First-principles data

Q: What does r2SCAN + spin-orbit coupling give for Rh3RuV2 (P2/m)?
A: The magnetocrystalline anisotropy constant is 0.070 MJ/m³ and the MCA energy is 0.018 meV per magnetic atom.

Task: estimate the r2SCAN + spin-orbit coupling result for GaMn2Ge (I4mm).
Answer: magnetocrystalline anisotropy constant -0.75 MJ/m³ and MCA energy -0.15 meV per magnetic atom

Q: What does r2SCAN + spin-orbit coupling give for IrNi4Co4 (I4/mmm)?
A: The magnetocrystalline anisotropy constant is -1.08 MJ/m³ and the MCA energy is -0.084 meV per magnetic atom.

Q: What does r2SCAN + spin-orbit coupling give for GdTlSeS (R3m)?
A: The magnetocrystalline anisotropy constant is 0.087 MJ/m³ and the MCA energy is 0.060 meV per magnetic atom.

Task: estimate the r2SCAN + spin-orbit coupling result for Ni5CoAs (P4/mmm).
Answer: magnetocrystalline anisotropy constant 0.89 MJ/m³ and MCA energy 0.23 meV per magnetic atom

Task: estimate the r2SCAN + spin-orbit coupling result for Pt6IrNi (I4/mmm).
Answer: magnetocrystalline anisotropy constant -1.23 MJ/m³ and MCA energy -0.90 meV per magnetic atom

Task: estimate the r2SCAN + spin-orbit coupling result for AlCrS3 (Cmc21).
Answer: magnetocrystalline anisotropy constant 0.025 MJ/m³ and MCA energy 0.015 meV per magnetic atom

Task: estimate the r2SCAN + spin-orbit coupling result for PtPdNi2 (Pmmm).
Answer: magnetocrystalline anisotropy constant 2.07 MJ/m³, MCA energy 0.34 meV per magnetic atom, anisotropy field 9.1 T, magnetic hardness parameter κ 2.81 and upper limit of the energy product 65 kJ/m³

Task: estimate the r2SCAN + spin-orbit coupling result for Co6ZrSc5 (Cmmm).
Answer: magnetocrystalline anisotropy constant 0.032 MJ/m³ and MCA energy 0.0062 meV per magnetic atom

Task: estimate the r2SCAN + spin-orbit coupling result for VPd9Ga2 (P4/mmm).
Answer: magnetocrystalline anisotropy constant 0.043 MJ/m³ and MCA energy 0.047 meV per magnetic atom

Task: estimate the r2SCAN + spin-orbit coupling result for PtNi5Co2 (Pbam).
Answer: magnetocrystalline anisotropy constant 0.93 MJ/m³, MCA energy 0.075 meV per magnetic atom, anisotropy field 2.3 T, magnetic hardness parameter κ 1.06 and upper limit of the energy product 207 kJ/m³

Task: estimate the r2SCAN + spin-orbit coupling result for Mn(HF2)2 (Fddd).
Answer: magnetocrystalline anisotropy constant 0.062 MJ/m³ and MCA energy 0.025 meV per magnetic atom